Calculated properties

When ordered K3AuSe0.5S1.5 [R3] is calculated with GGA-PBEsol, the shear modulus (Hill average) is 9.16 GPa, the Young's modulus (Hill average) is 23.97 GPa, the highest zone-centre vibration of the computed cell is 348.0 cm⁻¹, the energy of mixing from K3AuSe2 and K3AuS2 in the R-3c structure is 1.372 meV/atom, the Poisson's ratio (Hill average) is 0.308 and the longitudinal speed of sound in a polycrystal is 3.066 km/s.

When Mg3CdO4 [Pmm2] is calculated with MACE-MPA-0 (machine-learned potential), the shear modulus (Hill average) is 39.82 GPa, the Young's modulus (Hill average) is 106.4 GPa, the Poisson's ratio (Hill average) is 0.336, the longitudinal speed of sound in a polycrystal is 6.256 km/s, the transverse speed of sound in a polycrystal is 3.111 km/s and the elastic Debye temperature is 446.9 K.

When Al2CuLiSe4 [I-4] is calculated with PET-MAD-S 1.6 (machine-learned potential), the shear modulus (Hill average) is 24.63 GPa, the Young's modulus (Hill average) is 63.69 GPa, the elastic constant C11 is 71.45 GPa, the elastic constant C12 is 38.74 GPa, the elastic constant C13 is 42.25 GPa and the elastic constant C33 is 72.86 GPa.

We ran r²SCAN on Ca2V2O7 [C2/m] and found that its shear modulus (Hill average) is 31.88 GPa, its Young's modulus (Hill average) is 84.36 GPa, its Poisson's ratio (Hill average) is 0.323, its longitudinal speed of sound in a polycrystal is 6.382 km/s and its transverse speed of sound in a polycrystal is 3.262 km/s.

When BiHf2N [P63/mmc] is calculated with PET-OMat-S (machine-learned potential) (remark: doubtful: it relaxed to a cell whose proportions differ from the given one's by over 8%), the shear modulus (Hill average) is 33.44 GPa, the Young's modulus (Hill average) is 92.66 GPa, the elastic constant C11 is 196.2 GPa, the elastic constant C12 is 98.01 GPa, the elastic constant C13 is 120.9 GPa and the elastic constant C33 is 147.6 GPa.

We ran PET-OMat-S (machine-learned potential) on ordered InAl0.5Ga0.5Se3 [P1] and found that its shear modulus (Hill average) is 14.77 GPa, its Young's modulus (Hill average) is 36.03 GPa, its highest zone-centre vibration of the computed cell is 387.1 cm⁻¹, its energy of mixing from InAlSe3 and InGaSe3 in the Cc structure is 0.321 meV/atom, its Poisson's ratio (Hill average) is 0.219 and its longitudinal speed of sound in a polycrystal is 2.985 km/s.

We ran PET-OMAD-S (machine-learned potential) on Ga2La6NO [Fm-3m] and found that its shear modulus (Hill average) is 24.68 GPa, its Young's modulus (Hill average) is 65.75 GPa, its elastic constant C11 is 124.9 GPa, its elastic constant C12 is 35.27 GPa, its elastic constant C44 is 16.19 GPa and its Poisson's ratio (Hill average) is 0.332.

When In2MgCa [Fm-3m] is calculated with PET-OMAD-S (machine-learned potential), the shear modulus (Hill average) is 14.21 GPa, the Young's modulus (Hill average) is 38.02 GPa, the elastic constant C11 is 47.89 GPa, the elastic constant C12 is 34.76 GPa, the elastic constant C44 is 23.66 GPa and the Poisson's ratio (Hill average) is 0.338.

When ordered Rb0.5K0.5CdAs [P-3m1] is calculated with GGA-PBEsol, the shear modulus (Hill average) is 17.88 GPa, the Young's modulus (Hill average) is 44.36 GPa, the elastic constant C11 is 83.58 GPa, the elastic constant C12 is 35.31 GPa, the elastic constant C13 is 9.16 GPa and the elastic constant C33 is 28.78 GPa.

We ran GGA-PBEsol on TiAuAl [F-43m] and found that its shear modulus (Hill average) is 58.23 GPa, its Young's modulus (Hill average) is 152.0 GPa, its elastic constant C11 is 185.3 GPa, its elastic constant C12 is 102.7 GPa and its elastic constant C44 is 73.30 GPa.

We ran PET-OMAD-S (machine-learned potential) on tantalum arsenide [I41md] and found that its shear modulus (Hill average) is 91.51 GPa, its Young's modulus (Hill average) is 234.6 GPa, its elastic constant C11 is 288.5 GPa, its elastic constant C12 is 156.4 GPa, its elastic constant C13 is 126.9 GPa and its elastic constant C33 is 231.9 GPa.

When Al6Ga2Ru [P-62m] is calculated with PET-OMat-S (machine-learned potential), the shear modulus (Hill average) is 35.51 GPa, the Young's modulus (Hill average) is 93.61 GPa, the elastic constant C11 is 151.9 GPa, the elastic constant C12 is 65.43 GPa, the elastic constant C13 is 65.95 GPa and the elastic constant C33 is 95.14 GPa.